| formula | symmetry | case | theory | remark | result |
|---|---|---|---|---|---|
| monoclinic hafnium oxide | - | C_O-La_Hf associate, O site, CN = 3 (Hf), d_avg = 2.08 Å, M = 0 μB (q = +3), 1 μB (q = +2) | HISS | it has rearranged away from the named sites; the host also self-traps holes; such barriers missed their lab check, and real ones can be far lower | classical thermal barrier for hole capture from the 1D configuration-coordinate model, starting charge state +2 0.57 eV; E_b (Marcus), hole capture, q = +2 0.67 eV |
| HfZrO4 | Pc | vacancy of O next to a vacancy of Zr, on the O site with 1 Hf + 2 Zr neighbours at a mean 2.11 Å, net spin 1 μB at charge +1 and 0 μB at charge 0, in a metastable form at charge +1 | DD-r²SCAN | the carrier changes its orbital on the way; such barriers missed their lab check, and real ones can be far lower | classical barrier for electron capture at charge state +1 (configuration-coordinate diagram) 2.19 eV; Marcus barrier for electron capture in charge state +1 2.45 eV |
| IGZO | P2/m | Sn_In-O_i associate, cation-ordered model, 6-fold O-coordinated In site, mean neighbour distance 2.19 Å, spin moment 1 μB at charge 0 and 0 μB at charge -1 | DD-r²SCAN | one charge is never the lowest (negative U); it has rearranged away from the named sites; the pair isn't bound at some charges; the carrier changes its orbital on the way; one vibration describes it poorly; such barriers missed their lab check, and real ones can be far lower | classical barrier for electron capture at charge state 0 (configuration-coordinate diagram) 0.25 eV; Marcus barrier for electron capture in charge state 0 0.01 eV; E_b (Marcus), hole capture, q = -1 0.21 eV |
| gallium arsenide | - | N_As-H_i associate, total magnetization (μB): 1 for q = 0, 0 for q = -1, metastable minimum for q = -1 | r2SCAN | one charge would lose its carrier to a band; such barriers missed their lab check, and real ones can be far lower | classical barrier for electron capture at charge state 0 (configuration-coordinate diagram) 0.16 eV; Marcus barrier for electron capture in charge state 0 0.15 eV; E_b (Marcus), hole capture, q = -1 0.76 eV |
| 4H-silicon carbide | - | Ge_Si-Mg_Si associate, first defect on the hexagonal (h) and second on the cubic (k) Si site, net magnetic moment 1 μB when the charge is -1 and 0 μB when it is -2 | HSE06 | the pair isn't bound at some charges; such barriers missed their lab check, and real ones can be far lower | classical barrier for electron capture at charge state -1 (configuration-coordinate diagram) 1.27 eV; Marcus barrier for electron capture in charge state -1 1.69 eV; E_b (Marcus), hole capture, q = -2 0.49 eV |
| m-zirconia | - | Cd_Zr, M_tot = 0 μ_B at q = 0, M_tot = 1 μ_B at q = -1 | HSE06 | a lower electronic state was found; one charge is never the lowest (negative U); one vibration describes it poorly; from an extrapolated curve; such barriers missed their lab check, and real ones can be far lower | classical barrier for electron capture at charge state 0 (configuration-coordinate diagram) 0.03 eV; Marcus barrier for electron capture in charge state 0 0.01 eV |
| gallium nitride | - | Ge_Ga-Vac_Ga associate, M_tot = 2 μ_B at q = 0, M_tot = 1 μ_B at q = -1 | DD-r²SCAN | the carrier changes its orbital on the way; from an extrapolated curve; such barriers missed their lab check, and real ones can be far lower | classical barrier for electron capture at charge state 0 (configuration-coordinate diagram) 0.64 eV; classical thermal barrier for hole capture from the 1D configuration-coordinate model, starting charge state -1 0.63 eV |
| rutile titanium dioxide | P4_2/mnm | Au_Ti, M_tot = 0 μ_B at q = +1, M_tot = 1 μ_B at q = 0 | HSE06 | one charge is never the lowest (negative U); depends on the cell's size; the host also self-traps holes; a lower state was found; such barriers missed their lab check, and real ones can be far lower | classical thermal barrier for hole capture from the 1D configuration-coordinate model, starting charge state 0 0.13 eV; E_b (Marcus), hole capture, q = 0 0.11 eV |
| silicon | - | Pt_Si-C_i associate, total magnetization (μB): 1 for q = +1, 0 for q = 0, metastable minimum for q = +1 | HSE06 | the same atoms are lower as another defect; the spin is unsure; from an extrapolated curve; such barriers missed their lab check, and real ones can be far lower | classical thermal barrier for hole capture from the 1D configuration-coordinate model, starting charge state 0 0.00 eV |
| bixbyite indium oxide | Ia-3 | Zn_In-H_i associate, In site with 6 O ligands, mean bond length 2.19 Å, net spin moment 1 μB when the charge is +1 and 0 μB when it is 0, metastable geometry at charge +1 | HSE06 | the host also self-traps holes; from an extrapolated curve; such barriers missed their lab check, and real ones can be far lower | classical thermal barrier for hole capture from the 1D configuration-coordinate model, starting charge state 0 0.02 eV; E_b (Marcus), hole capture, q = 0 0.03 eV |
| alpha-alumina | R-3c | Pt_i, M_tot = 0 μ_B at q = +4, M_tot = 1 μ_B at q = +3 | HISS | the same atoms are lower as another defect; an unsure charge correction; such barriers missed their lab check, and real ones can be far lower | classical thermal barrier for hole capture from the 1D configuration-coordinate model, starting charge state +3 0.13 eV; E_b (Marcus), hole capture, q = +3 0.10 eV |
| hexagonal lanthanum oxide | P-3m1 | vanadium dopant on a La site, total magnetization (μB): 3 for q = -1, 4 for q = -2, metastable minimum for q = -1 | HSE06 | it has rearranged away from the named sites; such barriers missed their lab check, and real ones can be far lower | classical barrier for electron capture at charge state -1 (configuration-coordinate diagram) 0.07 eV; Marcus barrier for electron capture in charge state -1 0.07 eV |